Simulation summary

Rb2TlPO4 [Imm2] was studied in MACE-MPA-0 (machine-learned potential), where its lowest zone-centre optic mode frequency (negative when imaginary) equals 18.15 cm-1. HfTiSnS6 [R-3] (R-3 order with 0% unlike pairs) was studied in M11, where its calculated band gap equals 6.2 eV. Within PBEsol, MgNiN [P4/mmm] is found to have an E$_f$ of -0.5 eV atom⁻¹. Nb$_2$Au [C2/m] was studied in PET-OMat-S (machine-learned potential), where its atomic volume equals 18 Å3/atom. Fe$_6$Cu$_3$PdNi$_2$ [P4/mmm] (-1.5% biaxial strain in the (001) plane) was studied in HISS, where its net magnetic moment μ equals 1.7 μB/atom. Within GAM, Y$_8$AlSb$_3$Te$_4$ [R$\bar{3}$m] is found to have a near-Fermi-level density of states (DOS, window half-width ≈ 0.4 eV) of 0.366 states/eV per atom. Sc6N [P-31m] was studied in MACE-MPA-0 (machine-learned potential), where its atomic volume equals 21 Å3/atom. Within HSE06+D3, ordered W$_{0.25}$Mo$_{0.75}$Se$_2$ [P$\bar{6}$m2] is found to have a unit-cell edge length a of 3.264 Å, a c-axis lattice parameter of 26.22 Å, a mass density of 7.575 g/cm3, a mean distance to the closest neighbouring atom of 2.508 Å, a shortest Mo nearest-neighbour distance of 2.506 Å and a maximum distance from Mo to its first-shell neighbors of 2.506 Å. Fe$_5$Ge [P$\bar{3}$m1] was studied in PBEsol, where its E$_f$ equals -0.1 eV atom⁻¹. Within r²SCAN, Mn$_7$Os [I4/mmm] is found to have a net magnetic moment μ of 0.2 μB/atom. Within optB88-vdW, C$_{22}$H$_{24}$S$_2$ [P$\bar{1}$] (remark: doubtful) is found to have an electron effective mass of 4.49 m₀. Within mTASK, BeHgSi$_2$As$_4$ [I$\bar{4}$] is found to have a harmonic mean of the directional hole effective masses of 0.217 m₀.